| compound | space group | case | functional | result |
|---|---|---|---|---|
| ordered Ge0.625Si0.375 | R3m, no. 160 | +1.2% [11-20] uniaxial strain | r²SCAN | total energy per atom referenced to zero strain 1.467 meV/atom; applied uniaxial stress (σ > 0 for tension) 1.793 GPa |
| Ca3Sb2S4Te2 | R-3m, no. 166 | +1.5% biaxial strain parallel to (0001) | MACE-MPA-0+D3(BJ) (machine-learned potential) | total energy per atom referenced to zero strain 3.141 meV/atom; mean in-plane stress (negative in compression) 1.274 GPa |
| TiPtSi | F-43m, no. 216 | -0.5% biaxial strain parallel to (001) | GGA-PBEsol | total energy per atom referenced to zero strain 0.617 meV/atom; mean in-plane stress (negative in compression) -1.098 GPa |
| PbCd2S3 | Imm2, no. 44 | +4.5% [001] uniaxial strain, lateral dimensions fixed | GGA-PBEsol | total energy per atom referenced to zero strain 9.907 meV/atom; applied uniaxial stress (σ > 0 for tension) 2.527 GPa |
| tantalum phosphide | I41md, no. 109 | -2.4% [110] uniaxial strain | B1WC | total energy per atom referenced to zero strain 13.82 meV/atom; applied uniaxial stress (σ > 0 for tension) -11.77 GPa |
| LaYTl2S4 | P2/m, no. 10 | +2.4% biaxial strain parallel to (001) | LDA | total energy per atom referenced to zero strain 7.968 meV/atom; mean in-plane stress (negative in compression) 2.014 GPa |
| ordered In0.4Ga0.6As0.8Sb0.2 | R3m, no. 160 | +1% biaxial strain parallel to (0001) | PET-OMAD-S (machine-learned potential) | total energy per atom referenced to zero strain 1.652 meV/atom; mean in-plane stress (negative in compression) 0.984 GPa |
| M'-yttrium tantalate | P2/c, no. 13 | -2% biaxial strain parallel to (100) | r²SCAN | total energy per atom referenced to zero strain 9.087 meV/atom; mean in-plane stress (negative in compression) -6.105 GPa |
| ordered Ga0.5Al0.5BP2 | Amm2, no. 38 | -1% biaxial strain parallel to (001) | GGA-PBEsol | total energy per atom referenced to zero strain 2.189 meV/atom; mean in-plane stress (negative in compression) -2.232 GPa |
| TiSiC2 | R3m, no. 160 | +1% biaxial strain parallel to (0001) | SCAN+rVV10 | total energy per atom referenced to zero strain 2.998 meV/atom; mean in-plane stress (negative in compression) 4.067 GPa |
| SrGa4O7 | C2/c, no. 15 | -0.8% [001] uniaxial strain | GGA-PBEsol | total energy per atom referenced to zero strain 0.388 meV/atom; applied uniaxial stress (σ > 0 for tension) -1.089 GPa |
| 4H-zinc(II) sulfide | P63mc, no. 186 | +1.2% [11-20] uniaxial strain | LDA | total energy per atom referenced to zero strain 0.815 meV/atom; applied uniaxial stress (σ > 0 for tension) 1.141 GPa |